optB88-vdW predicts that barium on the strontium site (Ba<sub>Sr</sub>) (site 1 of 3) in Sr<sub>7</sub>Au<sub>3</sub> in P6<sub>3</sub>mc, No. 186 (7.14% Ba) has an average DOS within approximately ±0.4 eV of the Fermi level of 0.850 states/eV per atom. HISS gives germanium on the gallium site (Ge<sub>Ga</sub>) in Pt<sub>4</sub>GaSi in P4/mmm, No. 123 (1 in 4) (remark: doubtful) an average DOS within approximately ±0.4 eV of the Fermi level of 0.137 states/eV per atom. r2SCAN meta-GGA gives titanium on the plutonium site (Ti<sub>Pu</sub>) in PuGa<sub>6</sub> in P4/nbm, No. 125 (1 in 4) (remark: not the ground state) an average DOS within approximately ±0.4 eV of the Fermi level of 0.469 states/eV per atom, a spin polarisation in the vicinity of the Fermi level of 51.94 %, a net spin magnetic moment per cell of 16.58 Bohr magnetons and a largest on-site spin moment of 5.042 Bohr magnetons. r2SCAN meta-GGA gives V substituting for Ta in TaWSSe3 in P-6m2 (1 in 6) an average DOS within approximately ±0.4 eV of the Fermi level of 0.236 states/eV per atom, a spin polarisation in the vicinity of the Fermi level of -25.38 %, a net spin magnetic moment per cell of 4.878 Bohr magnetons and a largest on-site spin moment of 1.578 Bohr magnetons. r2SCAN meta-GGA predicts that platinum on the molybdenum site (Pt<sub>Mo</sub>) in molybdenum diphosphide in Cmc2<sub>1</sub>, No. 36 (1 in 12) has an average DOS within approximately ±0.4 eV of the Fermi level of 0.215 states/eV per atom. r2SCAN meta-GGA predicts that Pt<sub>8</sub>PdAl<sub>2</sub> in P-1, No. 2 has an average DOS within approximately ±0.4 eV of the Fermi level of 0.664 states/eV per atom. DFT (PBEsol) predicts that a neutral Al-on-Sn antisite in Ti2AlSn in P4/mmm (32-atom cell) has an average DOS within approximately ±0.4 eV of the Fermi level of 0.791 states/eV per atom. DFT (PBEsol) gives a neutral missing tantalum atom (v<sub>Ta</sub>) in TaIrCu<sub>4</sub> in F-43m, No. 216 (24-atom cell) an average DOS within approximately ±0.4 eV of the Fermi level of 0.558 states/eV per atom. r2SCAN meta-GGA gives silver on the platinum site (Ag<sub>Pt</sub>) (next to 3 Al and 6 Hf) in HfPtAl in P-62m, No. 189 (1 in 9) an average DOS within approximately ±0.4 eV of the Fermi level of 0.342 states/eV per atom. DFT-LDA gives a neutral missing selenium atom (v<sub>Se</sub>) in Y<sub>8</sub>CSe<sub>3</sub>S<sub>4</sub> in R-3m, No. 166 (32-atom cell) an average DOS within approximately ±0.4 eV of the Fermi level of 0.375 states/eV per atom. vdW-DF-C09 gives Hf<sub>2</sub>ZrIr<sub>9</sub> in P4/mmm, No. 123 an average DOS within approximately ±0.4 eV of the Fermi level of 0.747 states/eV per atom. HSE06 hybrid DFT predicts that a neutral missing nickel atom (v<sub>Ni</sub>) (site 4 of 5) in Mn<sub>2</sub>FePdNi<sub>8</sub> in Amm2, No. 38 (24-atom cell) (remark: doubtful: the cells may be in different spin or electronic states, so their differences needn't come from the stated change) has an average DOS within approximately ±0.4 eV of the Fermi level of 0.273 states/eV per atom, a spin polarisation in the vicinity of the Fermi level of -20.13 %, a net spin magnetic moment per cell of 34.93 Bohr magnetons and a largest on-site spin moment of 4.042 Bohr magnetons. OFR2 gives the neutral niobium self-interstitial (Nb<sub>i</sub>) in Ba<sub>3</sub>YNb<sub>2</sub>O<sub>9</sub> in P-3m1, No. 164 (30-atom cell) an average DOS within approximately ±0.4 eV of the Fermi level of 0.221 states/eV per atom. HSE06 hybrid DFT predicts that a neutral interstitial fluorine atom in ordered Cs1.5Rb0.5KBi in P3m1, No. 156 (32-atom cell) has an average DOS within approximately ±0.4 eV of the Fermi level of 1.021 states/eV per atom. r2SCAN meta-GGA predicts that a neutral missing silicon atom (v<sub>Si</sub>) in LuCu<sub>2</sub>Si<sub>2</sub> in I4/mmm, No. 139 (25-atom cell) has an average DOS within approximately ±0.4 eV of the Fermi level of 0.277 states/eV per atom. r2SCAN meta-GGA predicts that zirconium on the titanium site (Zr<sub>Ti</sub>) (3-fold site) in Ti<sub>2</sub>Mo<sub>2</sub>S<sub>7</sub>Te in P3m1, No. 156 (1 in 8) has an average DOS within approximately ±0.4 eV of the Fermi level of 0.290 states/eV per atom, a spin polarisation in the vicinity of the Fermi level of 22.02 %, a net spin magnetic moment per cell of 2.884 Bohr magnetons and a largest on-site spin moment of 0.539 Bohr magnetons. LAK gives Ba<sub>2</sub>ZrTaO<sub>6</sub> in Fm-3m, No. 225 an average DOS within approximately ±0.4 eV of the Fermi level of 0.203 states/eV per atom. r²SCAN+SOC predicts that As substituting for Bi in AuInBi in C2/m (1 in 8) has an average DOS within approximately ±0.4 eV of the Fermi level of 0.373 states/eV per atom. DFT-LDA gives Ca<sub>3</sub>Pt<sub>4</sub>Ga<sub>4</sub> in I-42m, No. 121 an average DOS within approximately ±0.4 eV of the Fermi level of 0.340 states/eV per atom. DFT (PBEsol) predicts that Ca2Cu4GaSi3 in P-4m2 has an average DOS within approximately ±0.4 eV of the Fermi level of 0.393 states/eV per atom. HISS gives Ti<sub>2</sub>Hf<sub>2</sub>MoC<sub>5</sub> in R-3m, No. 166 an average DOS within approximately ±0.4 eV of the Fermi level of 0.154 states/eV per atom. r2SCAN meta-GGA predicts that Hf<sub>2</sub>Zr<sub>2</sub>Al<sub>3</sub> in P6/mmm, No. 191 has an average DOS within approximately ±0.4 eV of the Fermi level of 0.520 states/eV per atom. optB88-vdW gives selenium on the tellurium site (Se<sub>Te</sub>) in Pt<sub>2</sub>Bi<sub>3</sub>Te in P-3, No. 147 (1 in 6) an average DOS within approximately ±0.4 eV of the Fermi level of 0.460 states/eV per atom. DFT (PBEsol) predicts that W<sub>2</sub>AlInO<sub>8</sub> in C2/c, No. 15 has an average DOS within approximately ±0.4 eV of the Fermi level of 0.416 states/eV per atom and an alloy formation enthalpy from the I41/a parent compounds WAlO<sub>4</sub> and WInO<sub>4</sub> of 21.71 meV atom⁻¹.